## ordered Cd₀.₇₅Hg₀.₂₅Se (space group Pc, monoclinic)
PET-OMat-S (machine-learned potential) results
enthalpy of formation: -0.5 eV/atom

## GeSi₂N₄ (space group Pm, monoclinic)
PBEsol results
enthalpy of formation: -0.9 eV/atom

## In₃Lu (space group Pm3̄m, cubic)
BLYP results
remark: doubtful: it includes the strain energy of another functional's geometry
enthalpy of formation: -0.1 eV/atom

## ordered Cd₀.₅Zn₀.₅Te (space group R3m, rhombohedral)
PBE results
enthalpy of formation: -0.4 eV/atom